DFT results

formula, space group, case, theory, remark, result
Co, "P63/mmc, No. 194", "cleavage through a sheet of Ti on Co sites in the (0001) plane, 4.78 Ti per nm² or 1 per 4 primitive cells of the plane, neutral cell, cut between atomic planes 1.98 Å apart", PBEsol, -, "largest atomic magnetic moment (at a rigid opening of 2.2 Å) 1.79 μB; largest atomic magnetic moment (rigidly separated, far apart) 1.78 μB"
CoSi, P213, "free-standing 0.81 nm diameter [110] nanowire, 30 atoms per repeat, as Co15Si15", RPBE on rescaled r²SCAN geometries, -, largest atomic magnetic moment 1.33 μB; lowest atomic magnetic moment (negative if opposed to the largest) -0.31 μB; net sum of the atomic magnetic moments (per 30-atom cell) 6.98 μB
Rh, Fm-3m, "free-standing 0.64 nm diameter [100] nanowire, 9 atoms per repeat", r2SCAN, "magnetic here, unlike the bulk, perhaps spuriously; functionals differ widely on its moments", largest atomic magnetic moment 1.20 μB; lowest atomic magnetic moment (negative if opposed to the largest) 0.96 μB; net sum of the atomic magnetic moments (per 9-atom cell) 9.66 μB
WC, "P-6m2, No. 187", "free-standing 1.09 nm diameter [2-1-10] nanowire, 26 atoms per repeat, as W13C13", RPBE on rescaled r²SCAN geometries, "functionals differ widely on its moments; its moments gain little, and may vanish with more k-points; another spin state competes", largest atomic magnetic moment 0.09 μB; lowest atomic magnetic moment (negative if opposed to the largest) -0.02 μB; net sum of the atomic magnetic moments (per 26-atom cell) 0.29 μB